Calculated properties

Task: estimate the PBEsol result for the point defect Na_Ba in cubic BaMoO₃ (x_Na = 12.5%).
Answer: N(E) within ~0.4 eV of EF 0.349 states/eV per atom

Q: What does PBEsol give for AgIn2Ga9 in P4/mmm?
A: The N(E) within ~0.4 eV of EF is 0.377 states/eV per atom.

Task: estimate the r2SCAN+D3(BJ) result for a neutral Y vacancy in SrCa2YPt in P4/mmm (30-atom cell).
Answer: N(E) within ~0.4 eV of EF 0.818 states/eV per atom

Q: What does PBEsol give for Fe₅Al₂ in No. 166?
A: The N(E) within ~0.4 eV of EF is 0.755 states/eV per atom, the spin polarisation of the electronic states near the Fermi level is -16.37 % and the max. atomic spin moment ms is 2.360 μ_B.

Task: estimate the rVV10 result for L12 TiIr₃.
Answer: N(E) within ~0.4 eV of EF 0.734 states/eV per atom

Q: What does r2SCAN+SOC give for Ag₂AlTe₃ in No. 9?
A: The N(E) within ~0.4 eV of EF is 0.458 states/eV per atom.

Task: estimate the r2SCAN result for the point defect Hᵢ[0] in Ti₃WMo₂B₄ in No. 38 (simulation box of 30 atoms).
Answer: N(E) within ~0.4 eV of EF 0.307 states/eV per atom

Q: What does HSE03 give for Ca₂Pt₃PdGe₄ in No. 115?
A: The N(E) within ~0.4 eV of EF is 0.378 states/eV per atom.

Q: What does HSE06+D3(BJ) give for Te substituting for P in AsP in R-3m (1 in 26)?
A: The N(E) within ~0.4 eV of EF is 0.171 states/eV per atom.

Task: estimate the r2SCAN+rVV10 result for the point defect Cu_Ga[0] (site 3 of 3) in Ca₂Ni₃CuGa₄ in No. 115 (simulation box of 30 atoms).
Answer: N(E) within ~0.4 eV of EF 0.495 states/eV per atom

Task: estimate the LDA result for HfTi₅Si₄ in No. 83.
Answer: N(E) within ~0.4 eV of EF 0.765 states/eV per atom

Task: estimate the HSE06 result for the point defect W_Ag in fcc Ag (site fraction 1/27) (remark: doubtful).
Answer: N(E) within ~0.4 eV of EF 0.353 states/eV per atom

Q: What does HSE12 give for Bi substituting for Pb in ScPd2Pb in Fm-3m (25% Bi)?
A: The N(E) within ~0.4 eV of EF is 0.293 states/eV per atom.

Q: What does HSE06 give for Hg substituting for Ga (next to 1 Ga and 3 Ir) in Sc3IrGa3 in C2/m (1 in 18)?
A: The N(E) within ~0.4 eV of EF is 0.468 states/eV per atom.

Task: estimate the r2SCAN result for the point defect W_Al in A15 Nb₃Al (site fraction 1/8).
Answer: N(E) within ~0.4 eV of EF 1.079 states/eV per atom

Task: estimate the LDA result for the point defect Ge_As[0] in La₄GeAsS₂ in No. 10 (simulation box of 32 atoms).
Answer: N(E) within ~0.4 eV of EF 0.283 states/eV per atom

Q: What does SCAN+rVV10 give for the point defect Pd_Nb in L12 NbRh₃ (x_Pd = 25%)?
A: The N(E) within ~0.4 eV of EF is 0.905 states/eV per atom.

Task: estimate the HSE06 result for the point defect Ta_Hf in HfNi₂ZnAl₄ in No. 139 (site fraction 1/4).
Answer: N(E) within ~0.4 eV of EF 0.274 states/eV per atom

Task: estimate the WC result for the point defect B_Co[0] in La₂Rh₃Co₂B₄ in No. 69 (simulation box of 33 atoms).
Answer: N(E) within ~0.4 eV of EF 0.398 states/eV per atom

Q: What does HSE06 give for Nb₂IrCo₃ in No. 194?
A: The N(E) within ~0.4 eV of EF is 0.772 states/eV per atom.

Task: estimate the v2-sregTM result for the point defect Ge_Si in TiTa₂Si₂ in No. 127 (site fraction 1/12).
Answer: N(E) within ~0.4 eV of EF 0.349 states/eV per atom

Q: What does HSE06 give for a neutral Sb vacancy in Li2PdSb in F-43m (32-atom cell)?
A: The N(E) within ~0.4 eV of EF is 0.280 states/eV per atom.

Task: estimate the HSE06 result for La substituting for Hf (12-fold site) in Hf5Te4 in I4/m (1 in 15).
Answer: N(E) within ~0.4 eV of EF 0.465 states/eV per atom

Q: What does PBEsol give for the point defect Ga_B in YRh₂NiB in No. 10 (site fraction 1/6)?
A: The N(E) within ~0.4 eV of EF is 0.179 states/eV per atom.

Task: estimate the PBEsol result for CrIr₃ in No. 194.
Answer: N(E) within ~0.4 eV of EF 0.817 states/eV per atom, spin polarisation of the electronic states near the Fermi level 15.39 %, shear modulus (VRH average) 205.1 GPa, E_Hill 515.6 GPa, single-crystal elastic constant C11 652.3 GPa and single-crystal elastic constant C12 204.3 GPa

Q: What does HISS give for Ca6O5F in C2/m?
A: The N(E) within ~0.4 eV of EF is 0.168 states/eV per atom.

Task: estimate the TM result for Ni substituting for Pd (site 4 of 4) in Pd9CuBi2 in P4/mmm (1 in 18).
Answer: N(E) within ~0.4 eV of EF 0.655 states/eV per atom, spin polarisation of the electronic states near the Fermi level -12.84 %, net magnetic moment of the simulation cell (spin only) 1.314 μ_B and max. atomic spin moment ms 0.583 μ_B

Q: What does PBEsol give for the point defect Pt_Au (next to 10 Au and 2 Cr) in CrAu₈ in No. 139 (site fraction 1/24)?
A: The N(E) within ~0.4 eV of EF is 0.423 states/eV per atom, the spin polarisation of the electronic states near the Fermi level is 22.83 % and the max. atomic spin moment ms is 3.713 μ_B.

Task: estimate the r2SCAN result for In substituting for Ag in Mg4La5Ag in P4/mmm (1 in 4).
Answer: N(E) within ~0.4 eV of EF 1.007 states/eV per atom

Task: estimate the HSE06 result for Ga substituting for Al (next to 4 Al, 2 Nb, 4 Ni and 4 Ru) in NbRu2NiAl2 in Amm2 (25% Ga).
Answer: N(E) within ~0.4 eV of EF 0.425 states/eV per atom

Task: estimate the LDA result for the point defect Pd_Cu (5-fold site) in LaCu₂SnSb in No. 67 (site fraction 1/12).
Answer: N(E) within ~0.4 eV of EF 0.256 states/eV per atom

Task: estimate the vdW-DF2 result for Zr₅AlC₂ in No. 187.
Answer: N(E) within ~0.4 eV of EF 0.595 states/eV per atom